First-principles data

At the HSE06 level, the point defect Ni$_{\mathrm{B}}$ in c-BN (q = -1, S = 1, approx. Cs point group) shows a total net spin on boron atoms of 0.04 electrons, a total net spin on nitrogen atoms of 0.41 electrons and a total net spin on nickel atoms of 1.54 electrons.

According to HSE06, B$_{\mathrm{C}}$–Be$_{\mathrm{C}}$ in cubic diamond (C) (Q = 0, S = 1/2, point group ~Cs) (remark: probably depends on the cell's size) has a total net spin on boron atoms of 0.00 electrons, a total net spin on beryllium atoms of 0.09 electrons and a total net spin on carbon atoms of 0.91 electrons.